compound & case & method & remark & result \\
\hline
an adlayer of N(CH3)2 on Ni-terminated δ-Ni2Si(100) (axes b < a < c) & 1.05 nm² cell & rev-vdW-DF2 & not checked against measurements; a forced packing, past saturation & ΔE$_f$ per adsorbate at θ = 6.7 nm⁻² (ref. CH$_4$(g), NH$_3$(g), H$_2$(g)) 2.12 eV \\
P21/c monoclinic phase of Hf$_{0.5}$Zr$_{0.5}$O$_2$ with In dopants on 3.12% of cation sites and Ta co-dopants on 3.12% & stress-free, one quasi-random Hf15Zr15InTaO64 cell & r2SCAN+rVV10 & not checked against measurements & Hill-averaged bulk modulus 178 GPa; Hill-averaged shear modulus 97 GPa \\